compound, functional, remark, adsorption energy from the free atom (negative if bound) [eV]
a single Mn adatom on Cu(100), r2SCAN+rVV10, this method missed its lab check on metal adatoms, -2.823
single Cu adatom on Ru(0001) with 0.25 ML Pt substituted into the top layer, RPBE, the same calculation in r2SCAN+rVV10 missed its lab check on metal adatoms; the added element's arrangement is assumed, -2.690